{"compound": "Al(Me-amd)(C2H5)2 adsorbed on Al-terminated Ni2Al3(10-11)", "system": "Me-amd: N,N'-dimethylacetamidinate", "method": "rev-vdW-DF2", "remark": "this method missed its lab check on binding energies", "ΔG_ads (harmonic approximation, 200 °C, 10 Pa) [eV]": -0.52, "ΔG_ads (harmonic approximation, 300 °C, 10 Pa) [eV]": -0.15, "ΔG_ads (harmonic approximation, 400 °C, 10 Pa) [eV]": 0.22}